Simulation summary

calcium difluoride (space group No. 225), cubic fluorite phase, [110] tensile loading, zero lateral and shear stresses by r²SCAN -> lowest normal-mode frequency of a small supercell at tensile strain ε = 7.5% (centre-of-mass translations omitted, negative for an unstable mode) 2.66 THz, lowest normal-mode frequency of a small supercell at tensile strain ε = 10% (centre-of-mass translations omitted, negative for an unstable mode) 1.59 THz
carbon (space group No. 227), relaxed [100] tensile loading at a fixed hydrostatic pressure of 4 GPa, with the pressurized crystal as the stress and strain reference by r²SCAN (remark: past the first instability in r2SCAN) -> lowest normal-mode frequency of a small supercell at tensile strain ε = 32.5% (centre-of-mass translations omitted, negative for an unstable mode) 4.19 THz
cobalt disilicide (space group No. 225), fluorite-type structure, in uniaxial strain normal to (110), lateral lattice held by r²SCAN (remark: past the first instability in r2SCAN) -> lowest normal-mode frequency of a small supercell at tensile strain ε = 15% (centre-of-mass translations omitted, negative for an unstable mode) 1.26 THz, lowest normal-mode frequency of a small supercell at tensile strain ε = 18% (centre-of-mass translations omitted, negative for an unstable mode) -0.80 THz
nickel monosilicide (space group No. 62), MnP structure, setting with c > a > b, under uniaxial compressive stress along [010] by r²SCAN -> lowest phonon frequency at 4% compressive strain (small-supercell wavevectors, translational modes excluded, negative if imaginary) 3.77 THz
aluminium (space group No. 225), one-dimensional strain normal to (100), laterally clamped by r²SCAN -> lowest normal-mode frequency of a small supercell at tensile strain ε = 15% (centre-of-mass translations omitted, negative for an unstable mode) 2.04 THz, lowest normal-mode frequency of a small supercell at tensile strain ε = 21% (centre-of-mass translations omitted, negative for an unstable mode) -0.09 THz
elemental rhodium (space group No. 225), one-dimensional strain normal to (100), laterally clamped by r²SCAN (remark: run without spin, though a magnetic state lies lower at the highest stress; past the first instability in r2SCAN) -> lowest normal-mode frequency of a small supercell at tensile strain ε = 12% (centre-of-mass translations omitted, negative for an unstable mode) -0.97 THz, lowest normal-mode frequency of a small supercell at tensile strain ε = 18% (centre-of-mass translations omitted, negative for an unstable mode) -3.29 THz